Ca2P2O7 (P21/c) was studied in DFT-r2SCAN, where its highest polar longitudinal frequency equals 1218 cm-1.
Within DFT-r2SCAN, triclinic Bi4O7 (P-1) (for T = 300 K) is found to have a median free path (heat carriers) of 2.8 nm, a median speed (heat carriers) of 1.6 km/s and a median lifetime (heat carriers) of 2.3 ps.